Calculated properties

Task: estimate the r²SCAN result for Mn2FeSi (F-43m, #216) (remark: not the ground state).
Answer: ΔHf -0.10 eV per atom

Q: What does HSE06 give for Sr2Ir2Zn3Cd (Pm)?
A: The ΔHf is -0.23 eV per atom.

Q: What does AM05 give for magnesium silicofluoride (MgSiF6) (R-3, #148)?
A: The c12 is -47.75 GPa.

Q: What does r²SCAN give for BeCd4Se3Te2 (Imm2, #44)?
A: The theoretical band-gap energy is 1.02 eV.